Computed values

CrCo4Ga3 (P4/mmm), Sn substituting for Ga (14-fold site), 8.33% Sn | PBEsol | lattice parameter a 2.853 angstrom | c-axis length 11.40 angstrom | avg. dopant–NN distance (14 neighbors) 2.687 angstrom | volume change per atom 1.851 %
zinc hafnium oxide Zn₂HfO₄ (Pbam, orthorhombic), (010) face, 4.8 Å slab | TASK | VBM depth below vacuum 5.83 eV
sodium platinum sulfide Na₂PtS₂ (Immm, orthorhombic) | r2SCAN | reciprocal of the direction-averaged inverse hole effective mass 1.130 m_e
vanadium cadmium bromide V₂CdBr₆ (C2/m, monoclinic), two-dimensional crystal, 1L | HSE06+D3 (remark: not the ground state) | calculated energy gap 3.50 eV
ordered Cs₁.₅K₀.₅S (P4̄m2, tetragonal), neutral vacant K site (Va_K), relative to the pure elements, supercell of 24 atoms | PBEsol | defect formation enthalpy ΔH_f 2.41 eV
hafnium tantalum germanide HfTaGe (I4/mmm, tetragonal), (001) face, 14.6 Å slab | SOGGA | E_vac − E_F 3.27 eV
RbLiBr2 (Immm), (100) surface, 8.5 Å film | r2SCAN | electron affinity (EA) 1.56 eV
Ca2PbSnO6 (P21/c) | r2SCAN+rVV10 | formation energy -2.29 eV/atom
Pt₃Pd₂Ga intermetallic (C2/m, monoclinic), (010) face, 4.2 Å slab | r2SCAN | E_surf 1.81 J m-2
TiRhCuSn intermetallic (F4̄3m, cubic), (110) face, 4.4 Å slab | HSE06 (remark: doubtful) | E_vac − E_F 4.34 eV
CaPdAgSi2, (100) film, about 10 Å thick, with Cu for the outermost Ag | r2SCAN | E_vac − E_F 4.11 eV
yttrium aluminum germanide YAlGe (I4/mmm, tetragonal), Cd on the Al site (Cd_Al), 1-in-10 replacement | PBEsol | ΔE_sub 0.28 eV